First-principles data

VTiN₂ [P4/mmm] by r²SCAN => density of states at the Fermi energy 0.34 per eV per atom
Pt₅FeMn₂ [Cmmm] by r²SCAN => density of states at the Fermi energy 0.42 per eV per atom
Au₅Ba₇ [C2/m] by r²SCAN => density of states at the Fermi energy 0.64 per eV per atom
Rh₄La₂Ge₃Sb [P4̄m2] by r²SCAN => density of states at the Fermi energy 0.48 per eV per atom